First-principles data

[DFT (r2SCAN)] Al2B2P3Sb (R3m), (11-20) surface, 3.7 Å film: electron affinity χ = 4.23 eV
[DFT (r2SCAN)] Ti3Pt (Pm-3n), Si substituting for Pt, 1 in 8: substitutional energy = 0.57 eV
[DFT-PBEsol] TiTaC2 (P-3m1): DOS near EF (about ±0.4 eV) = 0.266 states/eV per atom
[DFT (r2SCAN)] HfNb2Sb (Cmcm), (001) surface, 5.3 Å film: work function Φ = 3.78 eV
[HSE12s] Ti6NO (P-31c), Vac(O)[0] center, 64-atom cell: DOS near EF (about ±0.4 eV) = 0.392 states/eV per atom
[rVV10] Zr2Sn3S7Se3 (Cm): calculated bandgap energy = 0.64 eV
[HISS] Mo3Ni (Pm-3n): DOS near EF (about ±0.4 eV) = 0.742 states/eV per atom
[hybrid DFT (HSE06)] YPt2B (P3212): calculated electronic gap between occupied and empty levels = 0.000 eV
[WC] Cd2HgS3 (P3m1), (11-20) surface, 8.3 Å film: VBM depth below vacuum = 5.83 eV
[hybrid DFT (HSE06)] VTaC2, thin film exposing the (100) face, about 13 Å thick, with W for the outermost V: work function Φ = 3.98 eV
[hybrid DFT (HSE06)] Ta2GaC MAX phase (P63/mmc), Co(Ta) center, 1 in 16: DOS near EF (about ±0.4 eV) = 0.283 states/eV per atom
[hybrid DFT (HSE06)] SrLaCuTe3 (P21/m), (010) surface, 4.4 Å film: calculated bandgap energy = 2.79 eV
[BLYP] WPt12 (Im-3), (001) facet, 7.4 Å film (remark: doubtful: it includes the strain energy of another functional's geometry): surface energy σ = 1.18 J/m2
[DFT-PBEsol] Mn2CoZn (F-43m), (110) surface, 4.0 Å film: calculated bandgap energy = 0.00 eV
[DFT (r2SCAN)] Ba7Bi3O2 (I4/mmm), Vac(Bi)[0] center (12-fold site), 24-atom cell: mean outward relaxation of the nearest neighbours around the defect = 0.026 Å, maximum displacement of a host atom from its unrelaxed position = 0.039 Å
[DFT-PBEsol] RhCoPt2 (R-3m), (10-10) facet, 7.8 Å film: surface energy σ = 2.36 J/m2